{"compound": "ordered Sr1.5Ca1.5Ga2", "space_group": "Amm2", "method": "DFT (r2SCAN)", "closest Ga–Ga contact distance [Å]": 2.49, "nearest-neighbour Ca–Ga distance [Å]": 3.18, "nearest-neighbour Sr–Ga distance [Å]": 3.36}